{"compound": "protonolysis reaction RhClI2(g) + HI(g) → RhI3(g) + HCl(g)", "method": "PW6B95-D3(BJ)//ωB97X-D3(BJ)", "remark": "the same calculation in ωB97M-V missed its lab check on activation energies; a ground state's spin is unsure", "298 K activation enthalpy for the singlet channel measured from the separated-reactant asymptote [kJ mol⁻¹]": -41.0}
{"compound": "protolysis reaction RhCl3(g) + CH3C(O)OH(g) → Rh(CH3C(O)O)Cl2(g) + HCl(g)", "method": "PBE0-D3(BJ)//ωB97X-D3(BJ)", "remark": "the same calculation in ωB97M-V missed its lab check on activation energies; the saddle lies below the separated products; a ground state's spin is unsure", "298 K activation enthalpy for the singlet channel measured from the separated-reactant asymptote [kJ mol⁻¹]": -35.8}
{"compound": "gas-phase protolysis Cu(dmap)2 + N2H4 → Cu(NH2NH)(dmap) + Hdmap", "system": "Hdmap: 1-dimethylamino-2-propanol, dmap: 1-dimethylamino-2-propoxide", "method": "PBE0-D3(BJ)//ωB97X-D3(BJ)", "remark": "the same calculation in ωB97M-V missed its lab check on activation energies; the saddle lies below the separated products", "ΔH‡ (298 K, doublet path, vs. separated reactants) [kJ mol⁻¹]": 21.0}
{"compound": "the gas-phase abstraction SiH(N(CH3)2)3 + NH2 → SiH(N(CH2)(CH3))(N(CH3)2)2 + NH3", "method": "ωB97M-V//ωB97X-D3(BJ)", "remark": "this method missed its lab check on activation energies", "ΔH‡ (298 K, doublet path, vs. separated reactants) [kJ mol⁻¹]": 10.7}
{"compound": "gas-phase protolysis Sc(Me-amd)Cp2 + CH3OH → Sc(CH3O)Cp2 + HMe-amd", "system": "HMe-amd: N,N'-dimethylacetamidine, Me-amd: N,N'-dimethylacetamidinate", "method": "r2SCAN-D4//ωB97X-D3(BJ)", "remark": "the same calculation in ωB97M-V missed its lab check on activation energies; the saddle lies below the separated products", "298 K activation enthalpy for the singlet channel measured from the separated-reactant asymptote [kJ mol⁻¹]": -19.3}
{"compound": "the gas-phase protolysis TiFI3 + HF → TiF2I2 + HI", "method": "PW6B95-D3(BJ)//ωB97X-D3(BJ)", "remark": "the same calculation in ωB97M-V missed its lab check on activation energies", "298 K activation enthalpy for the singlet channel measured from the separated-reactant asymptote [kJ mol⁻¹]": 32.5}
{"compound": "gas-phase ligand exchange between MoO2F2 and SiH(CH3)3 to form MoH(O)2F and SiF(CH3)3", "method": "ωB97M-V//ωB97X-D3(BJ)", "remark": "not checked against measurements", "298 K activation enthalpy for the singlet channel measured from the separated-reactant asymptote [kJ mol⁻¹]": 40.8}
{"compound": "the gas-phase ligand exchange CoCl2 + SiH2Cl2 → CoHCl + SiHCl3", "method": "PW6B95-D3(BJ)//ωB97X-D3(BJ)", "remark": "not checked against measurements; the saddle lies below the separated products", "enthalpy of activation at 298 K relative to the separated reactants on the quartet path [kJ mol⁻¹]": 38.2}